Calculated properties

[GW (G₀W₀@PBEsol)] BiScO3 (R3m), under 5 GPa: computed band gap = 3.80 eV